Computed values

the second transition state in the aqueous oxidation of the Si-H bond of Si(GeH3)F2-H (a cluster model of SiGe) by HO2⁻ (3 further explicit waters, etchant at 1 mol/L, multistep oxidation; at this point: H-O forms, Si-H breaks, O-O breaks and H transfer) was studied in B3LYP-D4/C-PCM, where its internuclear distance of the scissile Si–H bond to the leaving group equals 1.606 angstrom and its unsigned wavenumber of the imaginary mode equals 680 cm^-1.